{"formula": "a-InGaZnO₄ (cooling rate 270 K/ps)", "case": "In atom (bonded to 6 O at 2.11 to 2.36 Å), defect-free, melt-quenched sample 7", "xc": "LAK on r2SCAN geometries", "remark": "such values missed their lab check, which had only other elements; a learned potential made the glass; the sign means little, as η is near 1", "nuclear quadrupole interaction constant C_Q(¹¹⁵In) [MHz]": 141}